Computed values

Within HSE06 hybrid DFT, Li₂CdSiSeTe₃ (space group Cm) (remark: doubtful) is found to have a mean electron mass of 0.26 m_e.
RbMgSbCl6 (space group P312) was studied in r²SCAN+rVV10 (remark: doubtful), where its mean electron mass equals 1.37 m_e.
HgScOSe (space group C2/m) was studied in DFT-LDA, where its mean electron mass equals 1.06 m_e.
Cd₄PbS₅ (space group R3m) was studied in WC, where its mean electron mass equals 0.23 m_e.
YAgSeS (space group P3m1) ((1,1) superlattice) was studied in TASK, where its mean electron mass equals 0.90 m_e.
Within r²SCAN-L, Au6TaNbS8 (space group P-4m2) is found to have a mean electron mass of 0.25 m_e.
Ga₂In₂TeS₃Se₂ (space group P1) was studied in MGGAC, where its mean electron mass equals 0.25 m_e.
PbZnSeTe (space group R3m) was studied in DFT (PBEsol), where its mean electron mass equals 0.46 m_e.
Mg₂NaAlTe₄ (space group I4̄2m) was studied in r2SCAN meta-GGA, where its mean electron mass equals 0.21 m_e.
Within HSE06+D3(BJ), ZnCdAl₂Br₈ (space group P1) is found to have a mean electron mass of 0.56 m_e.
Within HSE03, ordered In₀.₈Al₀.₂P (space group Imm2) is found to have a mean electron mass of 0.11 m_e.
Within DFT (PBEsol), AuGaS₂ (space group R3̄m) is found to have a mean electron mass of 0.24 m_e.
MgGa₂Se₂Te₂ (space group C2) was studied in HSE06 hybrid DFT, where its mean electron mass equals 0.20 m_e.
CuAgHgGeS₄ (space group I4̄) was studied in r2SCAN meta-GGA (remark: doubtful: the gap is so narrow that the bands may be inverted), where its mean electron mass equals 0.07 m_e.
ordered SnS₀.₅Se₁.₅ (space group C2) was studied in optB88-vdW, where its mean electron mass equals 0.25 m_e.
Al₃BNP₃ (space group Cm) was studied in MS2, where its mean electron mass equals 0.25 m_e.
Within DFT (PBEsol), Ga₃BP₃Bi (space group Amm2) (remark: doubtful: the gap is so narrow that the bands may be inverted) is found to have a mean electron mass of 0.16 m_e.
Within mBJ, MgTlAsCl₆ (space group P312) is found to have a mean electron mass of 2.59 m_e.
Within HSE06 hybrid DFT, Cs2TeSOF4 (space group Cm) is found to have a mean electron mass of 0.95 m_e.
Within DFT-LDA, Cu₂ZnTiS₄ (space group I4̄2m) is found to have a mean electron mass of 1.04 m_e.
KLi2Sb (space group R3m) was studied in r2SCAN meta-GGA, where its mean electron mass equals 0.24 m_e.
ordered AlP₀.₆As₀.₄ (space group Imm2) was studied in r2SCAN meta-GGA (remark: doubtful), where its mean electron mass equals 0.33 m_e.
Within r2SCAN meta-GGA, Sn4SSeTe2 (space group R3m) is found to have a mean electron mass of 0.18 m_e.
Within DFT (PBEsol), LaAuS3 (space group P21/m) is found to have a mean electron mass of 0.50 m_e.
Within HLE17, CaPb₂Te₃ (space group Immm) is found to have a mean electron mass of 0.20 m_e.
Within SCAN+rVV10, SrCaS2 (space group R-3m) is found to have a mean electron mass of 0.41 m_e.
Within TASK, Ba₂CdO₃ (space group Immm) is found to have a mean electron mass of 0.48 m_e.
Within MS0, MgCdZn₄Te₆ (space group P3m1) is found to have a mean electron mass of 0.11 m_e.
Within r2SCAN meta-GGA, Ti₄Pt₄In₂BiSb (space group I4̄) (remark: doubtful) is found to have a mean electron mass of 0.73 m_e.
Within DFT (PBEsol), Al₂S₂Se (space group I4₁md) is found to have a mean electron mass of 0.35 m_e.
Within SCAN, MgGeN₂ (magnesium germanium nitride) (space group P6₃/mmc) is found to have a mean electron mass of 0.21 m_e.
Within HISS, AgTlInAlF₆ (space group F4̄3m) is found to have a mean electron mass of 0.52 m_e.